Q: What does HSE06 give for Cu on Al's site in zinc-blende AlAs [F-43m] (remark: less sure for a partly filled d or f shell; this method missed its lab check)?
A: The (-/2-) CTL above the VBM is 1.15 eV and the (-/2-) CTL below the CBM is 0.94 eV.

Task: estimate the a mean-field microkinetic model on r2SCAN+rVV10//rev-vdW-DF2 (worse than guessing on published processes) result for thermal ALD of iridium from (ethylcyclopentadienyl)(1,5-cyclooctadiene)iridium and N2O on Ir(111) (doses: 10 Pa for 2 s then 100 Pa for 10 s, with 5 s purges, cod: 1,5-cyclooctadiene) (remark: this model missed its lab check; the model has no sink for the precursor's carbon, so any that stays limits growth; self-limited growth).
Answer: net Ir growth per cycle at 400 °C 1.3 atoms/nm²

Q: What does HISS give for O vacancy decorated with 2 F atoms near the amorphous SiO2/amorphous InGaZnO4 interface (within non-crystalline InGaZnO4, 0.8 Å from interface no. 1) (remark: one site in one model; includes a wider rearrangement of the stack; the same calculation in HSE06 missed its lab check)?
A: The +2/0 CTL referenced to the VBM of amorphous InGaZnO4 is 1.73 eV.

Q: What does ωB97M-V/SMD//B3LYP-D4 with 12 explicit outer waters give for C6H8N3O2⁻ = C6H7N3O2²⁻ + H⁺ in water (ligand, in any protonation state: L-histidinate) (remark: the method's mean absolute error on like measurements is 1.1 log units)?
A: The pKa value at 25 °C is 14.4 and the standard Gibbs free energy of reaction at 25 °C is 82.1 kJ mol⁻¹.